r2SCAN predicts that the (001) facet of Ag₄Au₄Pt (I4/mmm) (8.2 Å thick film) has a work function Φ of 4.70 eV.
LDA gives a neutral sulfur vacancy (next to 2 Sn and 1 W) in a sheet of SnW₂TaS₈ (supercell size: 36 atoms) (remark: doubtful) a work function Φ of 5.68 eV.